DFT results

Stillinger-Weber (force field) run on CdZn₃SeS₂Te (space group Imm2) finished: B0 = 76 GPa
r2SCAN meta-GGA run on Pd₅S (space group P-1) finished: B0 = 157 GPa
r2SCAN meta-GGA run on Zn₃CdHg₂S₆ (space group P1) finished: B0 = 68 GPa
r2SCAN meta-GGA run on HgAlGaSe₂ (space group C2/m) finished: B0 = 20 GPa
SevenNet-l3i5 (machine-learned potential) run on Sc₂In₂GaN₅ (space group C2/m) finished: B0 = 185 GPa
DFT (PBEsol) run on HfTiV₂O₈ (space group Cmmm) finished: B0 = 232 GPa
DFT (PBEsol) run on K4Pd2Te3Se (space group Cm) finished: B0 = 25 GPa
MACE-MPA-0 (machine-learned potential) run on In₅As₂Sb₃ (space group R-3m) finished: B0 = 50 GPa
MACE-MPA-0 (machine-learned potential) run on Ca₃Bi₃As₂PSe₃ (space group Cm) finished: B0 = 49 GPa
DFT (PBEsol) run on Li₂SrAsH (space group Cmcm) finished: B0 = 40 GPa
DFT (PBEsol) run on thortveitite (Sc₂Si₂O₇) (space group C2/m) finished: B0 = 167 GPa
MACE-MPA-0 (machine-learned potential) run on Hf₄AuGeN₂ (space group P-6m2) finished: B0 = 150 GPa
EAM (force field) run on Mo₃Co₃Al₂ (space group R32) finished: B0 = 139 GPa
PET-OMat-S (machine-learned potential) run on FePd₈CuNi (space group Cm) finished: B0 = 140 GPa
GFN1-xTB (tight binding) run on W₆Mo (space group Fmmm) finished: B0 = 243 GPa
SevenNet-l3i5 (machine-learned potential) run on Ba3FeTa2O9 (space group P-3m1) finished: B0 = 128 GPa
MACE-MPA-0 (machine-learned potential) run on Zr2Mo3Si4 (space group P21/c) finished: B0 = 185 GPa
PET-OMat-S (machine-learned potential) run on Tl₃In₂I₅ (space group C2/m) finished: B0 = 14 GPa
PET-OMat-S (machine-learned potential) run on Ti₂Ni₃Si₄ (space group P-3m1) finished: B0 = 141 GPa
PET-OMat-S (machine-learned potential) run on La₄PdPt₇Ag₂Ga₆ (space group I-42m) finished: B0 = 104 GPa
PET-OMat-S (machine-learned potential) run on CoNiAg₁₄ (space group Cmmm) finished: B0 = 96 GPa
PET-OMat-S (machine-learned potential) run on Ta₅Mo (space group P4/mmm) finished: B0 = 196 GPa
DFT (PBEsol) run on Si₃Ge₂Sn (space group Cm) finished: B0 = 74 GPa
PET-OMAD-S+D3(BJ) (machine-learned potential) run on Al₂Ga₂TeSeS₂ (space group Cm) finished: B0 = 32 GPa